First-principles data

crystal; symmetry; functional; calculated band gap [eV]
Li2ScGaTe4; I-4; HSE06; 2.24
γ-trigermanium tetranitride; -; evGW0@PBEsol; 3.29